The recoil ejection of AlCl2 from the surface of Cl-modified Al(100) (6.3 Cl nm⁻² added to the bare surface) (kick along the outward normal to the group AlCl2 as a whole, which has 2 Al-Cl bonds to the surface and whose Al lies 1.81 Å below the highest atom, 1.27 nm² cell at 0 K) was studied in r2SCAN+rVV10 on r2SCAN geometries (remark: the same calculation in r2SCAN missed its lab check on differences between elements' cohesive energies), where its single-point removal energy of neutral AlCl2 with no geometry optimization equals 3.39 eV.

The recoil ejection of Hf from the surface of initially clean amorphous HfO2 in which O is replaced by 2 Cl, 0.8 per square nanometre (kick along the outward normal to the Hf atom, which has 5 Hf-O and 1 Hf-Cl bonds to the surface and lies 1.50 Å below the highest atom, 1.19 nm² cell at 0 K) was studied in r²SCAN (remark: not checked against measurements; a learned potential made the glass), where its vertical dissociation energy for removing a neutral hafnium atom at fixed geometry equals 23.94 eV.

Within PBEsol on r2SCAN geometries, the recoil ejection of AlF from the surface of reconstructed amorphous Al2O3 with OH, then OH replaced by F at 3.6 per nm² (kick along the outward normal to the group AlF as a whole with ligands that it shared with its neighbours, which has 4 Al-O and 1 F-Al bonds to the surface and whose Al lies 2.39 Å below the highest atom, 1.11 nm² cell at 0 K) (remark: not checked against measurements; a learned potential made the glass) is found to have a single-point removal energy of neutral AlF with no geometry optimization of 13.04 eV.

Within PBEsol on r2SCAN geometries, the recoil ejection of H from the surface of a-SiO2 with free OH (reconstructed) + 5.5 HF nm⁻² (kick along the outward normal to the H atom and not to its ligands, which has 1 H-F bond to the surface or its ligands and lies 2.42 Å below the highest atom, 1.45 nm² cell at 0 K) (remark: not checked against measurements; a learned potential made the glass) is found to have a vertical dissociation energy for removing a neutral hydrogen atom at fixed geometry of 6.22 eV.